OsAl2 (I4/mmm): calculated and measured properties

Lattice constant a: expt.: 3.162 Å (MoSi2 type) | calculated: HSEsol 3.135 Å; PBE 3.183 Å; revTPSS 3.151 Å; revPBE 3.195 Å; B3LYP 3.188 Å; HSE06 3.151 Å; r2SCAN 3.156 Å; AM05 3.149 Å; rVV10 3.199 Å; PBEsol 3.156 Å; r2SCANh 3.148 Å; LDA 3.134 Å; PBE0 3.151 Å; vdW-DF-cx 3.164 Å
Lattice constant c: expt.: 8.302 Å (MoSi2 type) | calculated: PBE0 8.296 Å; MS2 8.314 Å; r2SCAN0 8.275 Å; PBE+D3 8.262 Å; SCAN 8.306 Å; PBE 8.338 Å; r2SCAN+D4 8.287 Å; BLYP 8.362 Å; vdW-DF-cx 8.311 Å; LDA 8.234 Å; r2SCAN 8.304 Å; HSE06 8.286 Å; PBEsol 8.296 Å; optB86b-vdW 8.308 Å